Simulation summary

WC predicts that Al3 Mn1 Ni4 in #229 has a total magnetic moment per atom of 0.5 μB/atom. PBE+U gives Sr3Ir2MnO9 in P63mc a total magnetic moment per atom of 0.0 μB/atom. r2SCAN predicts that Al1 Co1 in #194 (spins ferromagnetic) has a total magnetic moment per atom of 0.4 μB/atom. r2SCAN gives Na2BaV2O7 in Cmcm a total magnetic moment per atom of 0.0 μB/atom. LDA gives Bi1 Mn1 Pb1 Sr1 in #139 (remark: not the ground state) a total magnetic moment per atom of 0.9 μB/atom. PBEsol gives Cr2 O4 Zn1 in #141 (+2.25% biaxial strain in the (001) plane, other dimensions held) a total magnetic moment per atom of 0.0 μB/atom. HSE06 predicts that Fe2 Mg1 O6 Sr3 in #123 has a total magnetic moment per atom of 0.7 μB/atom. PBE+U predicts that Au3 Eu1 In3 in #59 has a total magnetic moment per atom of 1.0 μB/atom. optB88-vdW gives Hf2 O8 Ti1 W1 in #35 (-3.6% uniaxial strain along [001]) a total magnetic moment per atom of 0.1 μB/atom. r2SCAN gives V3Fe3Co2 in P-4m2 (+1% biaxial strain in the (001) plane, other dimensions held) (remark: doubtful) a total magnetic moment per atom of 1.1 μB/atom. r2SCAN gives SmCo2Al3 in P6/mmm (+0.5% biaxial strain in the (0001) plane) (remark: doubtful: the run may have ended in a false, metastable or unconverged electronic or spin state) a total magnetic moment per atom of 1.3 μB/atom. PBEsol gives Sr2RuNbO6 in C2/m (+0.8% biaxial strain in the (001) plane) a total magnetic moment per atom of 0.1 μB/atom. HSE06 gives O3 Pb1 Ru1 in #221 (on the lattice of BaRuO3) (remark: doubtful) a total magnetic moment per atom of 0.4 μB/atom. rSCAN predicts that Ba3 Ir1 Mn2 O9 in #160 has a total magnetic moment per atom of 0.1 μB/atom. LDA+U predicts that Cu1 O6 W1 Zr1 in #102 has a total magnetic moment per atom of 0.1 μB/atom. LDA gives Se2 Te2 V1 W1 in #156 (on the lattice of NbWSe2Te2) a total magnetic moment per atom of 0.1 μB/atom. r2SCAN predicts that Co3 Cu3 Ni4 in #156 (-3% biaxial strain in the (0001) plane, other dimensions held) has a total magnetic moment per atom of 0.8 μB/atom. revPBE predicts that Cr1 Mo1 Si2 in #4 (-1.6% biaxial strain in the (001) plane) (remark: doubtful) has a total magnetic moment per atom of 0.1 μB/atom. r2SCAN gives Cu2 F7 Li1 V1 in #15 a total magnetic moment per atom of 0.2 μB/atom. PBE+U predicts that Cu2Cr3SbO8 in R-3m has a total magnetic moment per atom of 0.0 μB/atom. PBE predicts that Li1 Mn2 Na1 Se4 in #6 has a total magnetic moment per atom of 1.0 μB/atom. PBEsol predicts that Co1 O4 Rh2 in #227 has a total magnetic moment per atom of 0.4 μB/atom. PW91 predicts that Au1 C2 Mn1 O6 in #148 (at 10 GPa) has a total magnetic moment per atom of 0.4 μB/atom. PBEsol gives hcp Ni in P63/mmc (-2.4% biaxial strain in the (11-20) plane) a total magnetic moment per atom of 0.6 μB/atom. In the lab, unstrained Ni (fcc, Fm-3m) shows a saturation moment per atom of 0.61 μB. PBE predicts that Mg4 N4 V1 in #215 has a total magnetic moment per atom of 0.1 μB/atom. PBEsol predicts that Fe1 Ni1 Pd1 Pt1 in #47 (-3% biaxial strain in the (010) plane) has a total magnetic moment per atom of 1.1 μB/atom. PBE predicts that Bi1 Fe3 Ga1 Mn3 in #187 (-2% uniaxial strain along [0001]) has a total magnetic moment per atom of 1.4 μB/atom. PBE gives ordered VS0.5Se1.5 in #156 a total magnetic moment per atom of 0.3 μB/atom. LDA (VWN) predicts that Co in #225 has a total magnetic moment per atom of 1.6 μB/atom. When it is measured, the saturation moment per atom is 1.7 μB (close-packed cubic). PBE+U predicts that Cr4 F6 Mg3 O6 in #217 has a total magnetic moment per atom of 0.6 μB/atom. PBE+U gives F7 K1 Mn2 in #65 a total magnetic moment per atom of 0.0 μB/atom. LDA predicts that an ultrathin sheet of S6 V2 W1 has a total magnetic moment per atom of 0.0 μB/atom.